Computed values

orthorhombic CMo$_{2}$, (001)-oriented surface, 10.4 Å film by DFT-PBE => surface energy per unit area 3.2 J/m2
hexagonal HfSe$_{2}$ (space group #194), nanosheet, 4 layers by PBE+D3(BJ) => electron affinity χ 5.6 eV
rhombohedral AlO$_{3}$Y (space group #146), neutral interstitial lithium, 40-atom cell by DFT-PBE => calculated widest gap in the density of states around E$_{F}$ 3.641 eV, calculated energy separation between the highest filled and lowest empty states 0.300 eV
rock-salt CaO, (001)-oriented surface, 9.6 Å film by HSE06@PBE => VBM depth below vacuum 5.3 eV
α-cristobalite O$_{2}$Si, (001)-oriented surface, 5.2 Å film by DFT-r2SCAN => electron affinity χ 3.9 eV [observed: O2Si (amorphous): electron affinity = 0.9 eV (300 K, approximate)]
tetragonal CNNbZr (space group #123), neutral native carbon interstitial, 32-atom cell by DFT-PBEsol => D(E) averaged from about 0.4 eV below to about 0.4 eV above E$_{F}$ 0.334 states/eV per atom
Ni2AsBi (space group P-6m2), (11-20) surface, 7.6 Å film by DFT-PBEsol => work function Φ 4.6 eV
YSeH (space group P-6m2), neutral Y vacancy, 24-atom cell by LAK (remark: doubtful: the moment doesn't fit the electron count, so bands are partly filled on this k-mesh) => calculated widest gap in the density of states around E$_{F}$ 1.952 eV, calculated energy separation between the highest filled and lowest empty states 0.000 eV
tetragonal As$_{2}$Ni$_{4}$Zr (space group #136), (001)-oriented surface, 7.4 Å film by PET-OMat-S (machine-learned potential) => surface energy per unit area 1.6 J/m2
orthorhombic La$_{4}$O$_{8}$PbSr (space group #38) by MACE-MPA-0 (machine-learned potential) (remark: doubtful: the cell and its end members may not have kept one structure) => mixing energy relative to SrLa$_{2}$O$_{4}$ and PbLa$_{2}$O$_{4}$ in the Cmcm structure 2.359 meV per atom
ε-OTi, (10$\bar{1}$0)-oriented surface, 11.4 Å film by DFT-r2SCAN => D(E) averaged from about 0.2 eV below to about 0.2 eV above E$_{F}$ 0.479 states/eV per atom
hcp Ge (space group P63/mmc), (0001) surface, 7.5 Å film by DFT-r2SCAN => calculated electronic band gap 0.0 eV